DFT results

Cu2Al2TeSe3(20-1) surface [C2] / r2SCAN+rVV10 / surface energy: 0.58 J/m2